First-principles data

CGe6Sn in No. 8 was studied in hybrid DFT (HSE06), where its ΔEf equals 0.3 eV atom⁻¹.